First-principles data

[LAK with a full core hole on r2SCAN geometries] non-crystalline In-Ga oxide of metal composition In:Ga = 1:1, O atom (neighbours In at 2.19 Å (which has 4 O), In at 2.20 Å (5 O), In at 2.21 Å (6 O), In at 2.24 Å (5 O); 2.76 Å from the defect) at an O vacancy (charge 0; the missing O was bonded to 2 In and 1 Ga; nearest metals Ga at 1.7 Å, In at 1.9 Å, In at 2.0 Å, Ga at 3.7 Å and In at 3.7 Å) (remark: such values missed their lab check; a learned potential made the glass; the structure isn't a minimum in HSE06): change in oxygen K-edge X-ray absorption onset energy from that of the same atom without the defect = -0.43 eV, shift of the intensity-weighted mean energy of the O K-edge absorption vs. the same atom with the defect absent = -0.06 eV
[LAK with a full core hole on r2SCAN geometries] non-crystalline InGaZnO4, O atom (neighbours Ga at 1.91 Å (which has 4 O), Ga at 1.94 Å (4 O), In at 2.20 Å (5 O), Zn at 2.24 Å (4 O); 3.59 Å from the defect) at an O vacancy (charge 0; the missing O was bonded to 1 In, 1 Ga and 2 Zn; nearest metals Ga at 1.7 Å, Zn at 1.8 Å, Zn at 2.3 Å, In at 2.4 Å and Zn at 3.2 Å) (remark: such values missed their lab check; a learned potential made the glass): change in oxygen K-edge X-ray absorption onset energy from that of the same atom without the defect = 0.30 eV, shift of the intensity-weighted mean energy of the O K-edge absorption vs. the same atom with the defect absent = -0.16 eV
[r2SCAN with a full core hole] In-Ga-Zn oxide (amorphous, 10:1:1 metal atomic ratio), O atom (neighbours In at 2.09 Å (which has 5 O), In at 2.15 Å (5 O), In at 2.31 Å (5 O), In at 2.51 Å (5 O); 2.47 Å from the defect) at an O vacancy (charge +2; the missing O was bonded to 4 In; nearest metals In at 2.2 Å, In at 2.5 Å, In at 2.6 Å, In at 2.6 Å and In at 3.7 Å) (remark: such values missed their lab check; a learned potential made the glass): change in oxygen K-edge X-ray absorption onset energy from that of the same atom without the defect = -0.26 eV, shift of the intensity-weighted mean energy of the O K-edge absorption vs. the same atom with the defect absent = -0.17 eV
[LAK with a full core hole on r2SCAN geometries] In-Ga-Zn oxide (amorphous, 1:1:4 metal atomic ratio), O atom (neighbours Ga at 1.79 Å (which has 4 O), Zn at 1.93 Å (4 O), Zn at 1.94 Å (4 O); 3.59 Å from the defect) at an O vacancy (charge +2; the missing O was bonded to 1 In, 1 Ga and 2 Zn; nearest metals Ga at 2.0 Å, Zn at 2.1 Å, Zn at 2.6 Å, In at 2.7 Å and Zn at 3.2 Å) (remark: such values missed their lab check; a learned potential made the glass; includes a lasting rearrangement of the glass): change in oxygen K-edge X-ray absorption onset energy from that of the same atom without the defect = -1.04 eV, shift of the intensity-weighted mean energy of the O K-edge absorption vs. the same atom with the defect absent = 0.18 eV
[r2SCAN with half a core hole] In-Ga-Zn oxide (amorphous, 1:1:2 metal atomic ratio), O atom (of a hydroxyl; neighbours Zn at 2.13 Å (which has 4 O), In at 2.17 Å (5 O), In at 2.39 Å (5 O); H at 1.018 Å; 1.02 Å from the defect) at interstitial H (charge +1; as a hydroxyl; nearest metals In at 2.5 Å, Zn at 2.5 Å, In at 2.7 Å, In at 2.7 Å and Zn at 2.7 Å) (remark: such values missed their lab check; a learned potential made the glass): change in oxygen K-edge X-ray absorption onset energy from that of the same atom without the defect = 1.85 eV, shift of the intensity-weighted mean energy of the O K-edge absorption vs. the same atom with the defect absent = 1.23 eV
[r2SCAN with a full core hole] In-Ga-Zn oxide (amorphous, 4:2:3 metal atomic ratio), O atom (neighbours Ga at 1.90 Å (which has 3 O), In at 2.07 Å (5 O), In at 2.33 Å (6 O), In at 2.40 Å (5 O); 2.42 Å from the defect) at an O vacancy (charge 0; the missing O was bonded to 2 In and 1 Ga; nearest metals Ga at 1.6 Å, In at 1.8 Å, In at 1.9 Å, In at 3.1 Å and Ga at 3.3 Å) (remark: such values missed their lab check; a learned potential made the glass): change in oxygen K-edge X-ray absorption onset energy from that of the same atom without the defect = -0.48 eV, shift of the intensity-weighted mean energy of the O K-edge absorption vs. the same atom with the defect absent = -0.19 eV
[LAK with a full core hole on r2SCAN geometries] In-Ga-Zn oxide (amorphous, 3:1:1 metal atomic ratio), O atom (of a hydroxyl; neighbours Zn at 1.97 Å (which has 4 O), In at 2.20 Å (6 O); H at 0.988 Å; 0.99 Å from the defect) at interstitial H (charge +1; as a hydroxyl; nearest metals Zn at 2.4 Å, In at 2.6 Å, Ga at 2.7 Å, In at 3.1 Å and In at 3.1 Å) (remark: such values missed their lab check; a learned potential made the glass): change in oxygen K-edge X-ray absorption onset energy from that of the same atom without the defect = 1.02 eV, shift of the intensity-weighted mean energy of the O K-edge absorption vs. the same atom with the defect absent = 0.83 eV
[r2SCAN with a full core hole] In-Ga-Zn oxide (amorphous, 1:3:6 metal atomic ratio), O atom (neighbours Ga at 1.86 Å (which has 4 O), Zn at 1.96 Å (4 O), In at 2.15 Å (6 O); 2.49 Å from the defect) at an O vacancy (charge +2; the missing O was bonded to 1 Ga and 3 Zn; nearest metals Zn at 2.1 Å, Ga at 2.3 Å, Zn at 2.5 Å, Zn at 2.6 Å and Zn at 3.1 Å) (remark: such values missed their lab check; a learned potential made the glass; includes a lasting rearrangement of the glass): change in oxygen K-edge X-ray absorption onset energy from that of the same atom without the defect = -0.31 eV, shift of the intensity-weighted mean energy of the O K-edge absorption vs. the same atom with the defect absent = 0.30 eV